Computed values

Calculations on H vacancy in RbHSO4 (Pc) (site 2a at 0.0 0.43 0.3, in the growth that favours it most) with r²SCAN with HSE06 band edges (remark: further charges may be stable) yield a formation energy with Fermi level in mid gap of -0.25 eV.

With HSE06, we obtain for the (112) face of orthorhombic NiSeO₄ (nickel selenate) (#63) (terminated by O over O, from the bulk band edges) an ionization energy of 9.2 eV.

With r²SCAN+rVV10, we obtain for monoclinic C₁₂H₈Ag₂N₄(100) (#15) (terminated by half a layer of Ag over N) an outer atoms move out from slab middle (Ag) of -1.01 Å.

Calculations on Ge incorporated on the Si sublattice (Ge_Si) in 3C-silicon carbide with HSE06 (remark: shallow levels aren't counted) yield an only stable charge of 0 e.

With r2SCAN, we obtain for trigonal bismuth trifluoride(101̄1) (terminated by F over half a layer of F, half a layer of F and Bi, from the bulk band edges) an ionization energy of 8.6 eV.

With HSE06, we obtain for Mg on In's site next to Si on In's site in bixbyite In2O3 (Ia-3) (remark: the host may rearrange around Mg_In–Si_In(+2)) a net spin moment (charge +2) of 2 μB.

With r²SCAN with HSE06 band edges, we obtain for Cl incorporated on the O sublattice (Cl_O) in orthorhombic lanthanum gallate (Wyckoff position 4c at (-0.01, 0.25, 0.93)) (remark: further charges may be stable) a unpaired electrons (charge +1) of 0.00 and a unpaired electrons (charge 0) of 1.

With HSE06, we obtain for monoclinic Tl₂PbGeS₄(100) (#14) (terminated by Tl over S, from the bulk band edges) an ionization energy of 5.4 eV.

Calculations on a self-trapped hole in CaZn(CO3)2 (R-3) with r2SCAN yield a trapping energy of 0.79 eV, a level above valence band of 1.93 eV, a distortion energy of 1.14 eV and a hopping barrier of 0.25 eV.

Calculations on the Pt vacancy (V_Pt) in antifluorite potassium hexachloroplatinate (μi fixed by the host's decomposition phases) with r²SCAN+rVV10 with HSE06 band edges yield a formation energy with Fermi level at valence band top (charge -4) of 16.85 eV.

Calculations on tetragonal UCu₂Ge₂(103) (#139) (terminated by Cu over Ge) with r2SCAN yield a moment within spheres of topmost atoms (U) of 2.46 μB.

With HSE06, we obtain for the (001) face of monoclinic Na₂NbO₂(AsO₄) (#15) (terminated by half a layer of Na over O, from the bulk band edges) an electron affinity of 3.1 eV.

Calculations on an Al self-interstitial (Alᵢ) in orthorhombic AuAlTe₂ (#72) with r²SCAN+rVV10 with HSE06 band edges (remark: further charges may be stable) yield a unpaired electrons (charge +3) of 0.00, a unpaired electrons (charge +2) of 1 and a unpaired electrons (charge +1) of 0.00.

Calculations on Ba incorporated on the Rb sublattice (Ba_Rb) in triclinic Rb₃Pr₃P₄S₁₆ (#2) (2i site at (0.23, 0.42, 0.65), under the growth conditions most favorable for the defect) with r²SCAN+rVV10 with HSE06 band edges (remark: further charges may be stable) yield a formation energy with Fermi level in mid gap of 0.54 eV.

In the lab, the (110) surface of GaAs (F-43m) shows an electron affinity of 4.07 eV (single crystal, (110) face, photoelectric threshold minus gap). Calculations on ZB gallium arsenide(110) (terminated by GaAs over GaAs, from the bulk band edges) with HSE06 yield an electron affinity of 3.9 eV.

With r²SCAN with HSE06 band edges, we obtain for Mg incorporated on the Ga sublattice (Mg_Ga) in triclinic Sr₃Ga₄O₉ (#2) (atomic position 2i: 0.39, 0.17, 0.8) (remark: further charges may be stable) a zero phonon line (electron capture at charge 0) of 3.10 eV, a relaxation energy (electron capture at charge 0) of 1.21 eV, a mean phonon energy (electron capture at charge 0) of 44 meV, a lower bound on the Huang Rhys factor (electron capture at charge 0) of 27.8, a classical barrier to nonradiative capture (electron capture at charge 0) of 0.73 eV and an emission peak if radiative (electron capture at charge 0) of 1.89 eV.